We ran r2SCAN on RbTl2RuF6 (Pmmn) and found that its mean atoms-in-molecules (AIM) charge on Rb is 0.92 e, its mean atoms-in-molecules (AIM) charge on Tl is 0.86 e, its mean atoms-in-molecules (AIM) charge on Ru is 1.78 e and its mean atoms-in-molecules (AIM) charge on F is -0.74 e. We ran r2SCAN on Ce2PdIn8 (P4/mmm) and found that its mean atoms-in-molecules (AIM) charge on Ce is 1.21 e, its mean atoms-in-molecules (AIM) charge on Pd is -0.89 e and its mean atoms-in-molecules (AIM) charge on In is -0.19 e. We ran r²SCAN+rVV10 on Ce6US12 (R-3) and found that its mean atoms-in-molecules (AIM) charge on Ce is 1.95 e, its mean atoms-in-molecules (AIM) charge on U is 2.18 e and its mean atoms-in-molecules (AIM) charge on S is -1.15 e. When CeGeOS2 (P21/m) is calculated with r2SCAN, the mean atoms-in-molecules (AIM) charge on Ce is 2.19 e, the mean atoms-in-molecules (AIM) charge on Ge is 0.92 e, the mean atoms-in-molecules (AIM) charge on O is -1.21 e and the mean atoms-in-molecules (AIM) charge on S is -0.95 e. We ran r2SCAN on CoPt5 (Cmmm) and found that its mean atoms-in-molecules (AIM) charge on Co is 0.80 e and its mean atoms-in-molecules (AIM) charge on Pt is -0.16 e. When Ba6Au2Ga (Fmmm) is calculated with r²SCAN+rVV10, the mean atoms-in-molecules (AIM) charge on Ba is 0.81 e, the mean atoms-in-molecules (AIM) charge on Au is -1.63 e and the mean atoms-in-molecules (AIM) charge on Ga is -1.62 e. When Cs2Ce4Cu4S9 (C2/m) is calculated with r2SCAN, the mean atoms-in-molecules (AIM) charge on Cs is 0.80 e, the mean atoms-in-molecules (AIM) charge on Ce is 1.84 e, the mean atoms-in-molecules (AIM) charge on Cu is 0.45 e and the mean atoms-in-molecules (AIM) charge on S is -1.19 e. When FeCr2SeS3 (Cm) is calculated with r2SCAN, the mean atoms-in-molecules (AIM) charge on Fe is 1.11 e, the mean atoms-in-molecules (AIM) charge on Cr is 1.36 e, the mean atoms-in-molecules (AIM) charge on Se is -0.89 e and the mean atoms-in-molecules (AIM) charge on S is -0.98 e.